* BeHg$_2$S$_3$ (space group #36): PET-OMat-S (machine-learned potential) Debye temperature (elastic) 235.0 K
* holmium nickel borocarbide (space group #139): PBEsol+SOC DOS within ~0.2 eV of E$_F$ 0.989 states/eV per atom, maximum local spin moment 3.502 Bohr magnetons, maximum absolute local orbital moment 3.717 Bohr magnetons
* Sr$_3$Cu$_4$Al$_2$ (110) surface (space group #12), 16.0 Å thick film: optB88-vdW (remark: doubtful: it includes the strain energy of another functional's geometry) E$_{surf}$ 1.1 J/m²
* PtCu3 (space group I4/mmm): PBEsol DOS within ~0.2 eV of E$_F$ 0.277 states/eV per atom
* LaPtPdIn (11-20) surface (space group #160), 9.2 Å thick film: r2SCAN DOS within ~0.2 eV of E$_F$ 0.577 states/eV per atom
* GeSi$_2$C$_2$Sn (space group #186), neutral tin-on-germanium antisite defect, 36 atoms per supercell: OFR2 DOS within ~0.4 eV of E$_F$ 0.157 states/eV per atom
* Zn$_2$Sn$_2$P$_2$BiSb (space group #1): rev-vdW-DF2 (remark: doubtful: it includes the strain energy of another functional's geometry) energy of mixing ΔE$_{mix}$ (reference states: ZnSnPSb and ZnSnPBi, both in space group Cc) 1.482 meV per atom
* Cu$_4$Ge$_2$Se$_5$S (space group #1): TM (remark: doubtful: it includes the strain energy of another functional's geometry) ΔE$_f$ -0.2 eV/atom
* CdNiF$_4$, film, in (010) orientation,, approximately 10 Å in thickness, {110}-oriented in the parent tetragonal frame, hydrogen in place of the outermost fluorine: HSE06 maximum local spin moment 1.794 Bohr magnetons
* Heusler TiCo$_2$Al (space group #225), copper at the titanium position, 12.5% Cu doping: PBEsol+DMFT max. long-lived d moment (PM state) 0.317 Bohr magnetons, max. d-shell μ$_{inst}$ 1.584 Bohr magnetons
* In$_5$As$_2$Sb$_3$ (11-20) surface (space group #166), 6.1 Å thick film: HISS calculated band gap 0.0 eV [measured: bulk InAs0.4Sb0.6 (alloy, F-43m): optical gap 0.1 eV (298 K, approximate composition of gap minimum; may be raised by Moss-Burstein shift, optical absorption)]
* SrNbO3 (space group Pnma), (100) surface, 11.3 Å film: PBEsol calculated band gap 0.0 eV